amorphous SiO2 surface bearing 4.1 OH groups per nm², reaction [C6H5N]H* + MoO2Cl2 → [C6H5N]MoO2Cl* + HCl at a full inhibitor layer of aniline (bound by aniline + OH* → C6H6N* + H2O; 3.4 per nm²), 1.45 nm² supercell / HSE06-D3(BJ)//r²SCAN+rVV10 (remark: not checked against measurements; one patch of a glass that a learned potential made; the slab has a lower form) / transition-state energy referenced to the reactants at infinite separation 1.09 eV / activation energy Ea referenced to the adsorbed state 1.78 eV / reaction energy with the products still adsorbed, referenced to the separated reactants 0.66 eV / energy of the separated products relative to the separated reactants 0.51 eV
amorphous Al2O3 surface bearing 7.2 OH groups per nm², reaction Si(nPr)Cl3 → Si(nPr)Cl2* + Cl* (Si(nPr)Cl3 = trichloro(propyl)silane), 1.11 nm² supercell / HSE06-D3(BJ)//r²SCAN+rVV10 (remark: r2SCAN+rVV10 missed its lab check on barriers; one patch of a glass that a learned potential made; the slab has a lower form) / transition-state energy referenced to the reactants at infinite separation -0.14 eV
bare Ru(0001), reaction MoCl5 → MoCl4* + Cl* at a full inhibitor layer of butanal (bound by butanal → C4H7O* + ½ H2; 3.8 per nm²), 1.57 nm² cell / optB88-vdW//r²SCAN+rVV10 (remark: not checked against measurements; a higher saddle may lie on the way; from a constrained structure, not a true saddle; the inhibitors move aside, over an unknown barrier; the top may be a constrained point on the way into the layer) / transition-state energy referenced to the reactants at infinite separation -1.25 eV / change in transition-state energy due to the inhibitor (inhibited − uninhibited, most favorable site on each) 3.71 eV
bare W(110), reaction [C2H6N]* + Ru(EtCp)2 → EtCp* + [C2H6N]Ru(EtCp) (Ru(EtCp)2 = bis(ethylcyclopentadienyl)ruthenium) at a full inhibitor layer of bis(dimethylamino)dimethylsilane (bound by SiMe2(NMe2)2 → SiC4H12N* + C2H6N*; 1.3 per nm²), 1.48 nm² cell / r²SCAN+rVV10 (remark: not checked against measurements; from a constrained structure, not a true saddle) / transition-state energy referenced to the reactants at infinite separation 4.13 eV / activation energy Ea referenced to the adsorbed state 4.90 eV
β-Si3N4(0001) surface with OH and NH densities of 6.0 and 6.0 nm⁻², respectively, reaction O-H* + MoO2Cl2 → O-MoO2Cl* + HCl at a full inhibitor layer of (dimethylamino)trimethylsilane (bound by SiMe3(NMe2) + H* → SiC3H9* + C2H7N; 2.0 per nm²), 1.50 nm² supercell / rev-vdW-DF2//r²SCAN+rVV10 (remark: not checked against measurements; from a constrained structure, not a true saddle; the slab has a lower form) / transition-state energy referenced to the reactants at infinite separation 0.91 eV / activation energy Ea referenced to the adsorbed state 1.20 eV
bare TiN(100), reaction RuO4 → RuO3* + O* at a full inhibitor layer of pyridine (bound by pyridine → C5H4N* + ½ H2; 4.5 per nm²), less one molecule per cell,, 1.78 nm² cell / r²SCAN+rVV10 (remark: not checked against measurements; its electronic state is in doubt) / transition-state energy referenced to the reactants at infinite separation -5.36 eV / activation energy Ea referenced to the adsorbed state 0.34 eV / change in transition-state energy due to the inhibitor (inhibited − uninhibited, most favorable site on each) 1.63 eV / reaction energy with the products still adsorbed, referenced to the separated reactants -5.66 eV
clean Cu(111) surface, reaction Ru(EtCp)2 → C14H17Ru* + H* (by C-H scission; Ru(EtCp)2 = bis(ethylcyclopentadienyl)ruthenium) at a full inhibitor layer of benzotriazole (bound by benzotriazole → C6H4N3* + ½ H2; 4.7 per nm²), less one molecule per cell,, 1.48 nm² supercell / optB88-vdW//r²SCAN+rVV10 (remark: not checked against measurements; the inhibitors move aside, over an unknown barrier) / transition-state energy referenced to the reactants at infinite separation 1.90 eV / activation energy Ea referenced to the adsorbed state 2.68 eV / change in transition-state energy due to the inhibitor (inhibited − uninhibited, most favorable site on each) 1.72 eV / reaction energy with the products still adsorbed, referenced to the separated reactants 1.39 eV
amorphous HfO2 surface bearing 6.7 OH groups per nm², reaction Ru(tmm)(CO)3 → Ru(tmm)(CO)2* + CO (Ru(tmm)(CO)3 = tricarbonyl(trimethylenemethane)ruthenium) at a full inhibitor layer of aniline (bound by aniline + OH* → C6H6N* + H2O; 4.2 per nm²), 1.19 nm² supercell / HSE06-D3(BJ)//r²SCAN+rVV10 (remark: not checked against measurements; a surface atom is drawn up, over an unknown barrier; from a constrained structure, not a true saddle; one patch of a glass that a learned potential made) / transition-state energy referenced to the reactants at infinite separation 3.20 eV / activation energy Ea referenced to the adsorbed state 3.74 eV / change in transition-state energy due to the inhibitor (inhibited − uninhibited, most favorable site on each) 2.49 eV